Computed values

NiMn3Y2 (space group P63/mmc, hexagonal) / r2SCAN / density 6.03 g/cm³ / energy above competing phases 63 meV/atom / cohesive energy 3.89 eV/atom / states at Fermi level 0.90 per eV per atom
AlFe2Sb (space group P-3m1, trigonal) / r²SCAN+rVV10 / density 6.41 g/cm³ / energy above competing phases 29 meV/atom / cohesive energy 4.23 eV/atom
VCu3P2 (space group Cm) / r²SCAN+rVV10 (remark: the magnetic order is undecided) / net moment 0.01 μB per atom
TlFeO(CO3) (space group P21/c) / r²SCAN+U / net moment 0.00 μB per atom